Simulation summary

PBEsol on HSE06 geometries run on HfO2 on Si(001), O vacancy (charge +1; spin moment 1 μB; 3.2 Å into the amorphous HfO2 from the interface; nearest its centre are Hf at 2.1 Å, Hf at 2.2 Å and Hf at 2.4 Å) in a stack (remark: atoms' shifts narrowly missed their lab check; one small model of the interface) finished: initial-state Hf 4f binding-energy shift caused by the defect (mean over 2 atoms 3.6 Å from the defect's centre) = 0.29 eV, initial-state O 1s binding-energy shift caused by the defect (one atom 3.7 Å from the defect's centre) = 0.28 eV, initial-state O 1s binding-energy shift caused by the defect (one atom 4.0 Å from the defect's centre) = 0.11 eV
PBEsol on r2SCAN geometries run on TiN(111)/orthorhombic Hf0.5Zr0.5O2/TiN(111) stack with 5.6 additional O atoms per nm², F on O's site (3.8 Å into the orthorhombic Hf0.5Zr0.5O2 from the electrode's outer plane that the polarization points towards; nearest its centre are F at 0.0 Å, Hf at 2.1 Å and Zr at 2.2 Å) in a stack (remark: atoms' shifts narrowly missed their lab check; one small model of the interface; the oxide has a head-to-head domain wall) finished: initial-state Hf 4f binding-energy shift caused by the defect (one atom 3.5 Å from the defect's centre) = 0.05 eV
PBEsol on HSE06 geometries run on HfO2 on In-terminated InP(001), interstitial H (charge +1; at the interface; nearest its centre are H at 0.0 Å, O at 1.0 Å and In at 2.6 Å) in a stack (remark: atoms' shifts narrowly missed their lab check; one small model of the interface) finished: initial-state Hf 4f binding-energy shift caused by the defect (one atom 3.8 Å from the defect's centre) = 0.16 eV, initial-state O 1s binding-energy shift caused by the defect (one atom 3.8 Å from the defect's centre) = 0.19 eV
PBEsol on HSE06 geometries run on a-HfO2/a-Al2O3 stack, interstitial H (charge -1; 3.5 Å into the amorphous HfO2 from the interface; nearest its centre are H at 0.0 Å, Hf at 1.9 Å and Hf at 2.0 Å) in a stack (remark: atoms' shifts narrowly missed their lab check; one small model of the interface; includes a wider rearrangement of the stack) finished: initial-state Hf 4f binding-energy shift caused by the defect (one atom 1.9 Å from the defect's centre) = -0.41 eV, initial-state Hf 4f binding-energy shift caused by the defect (one atom 2.0 Å from the defect's centre) = -0.43 eV, initial-state O 1s binding-energy shift caused by the defect (one atom 2.2 Å from the defect's centre) = -0.27 eV, initial-state O 1s binding-energy shift caused by the defect (one atom 2.3 Å from the defect's centre, the lower in value of 2 sorts there) = -0.26 eV, initial-state O 1s binding-energy shift caused by the defect (one atom 2.3 Å from the defect's centre, the higher in value of 2 sorts there) = 0.07 eV, initial-state O 1s binding-energy shift caused by the defect (one atom 2.4 Å from the defect's centre) = -0.19 eV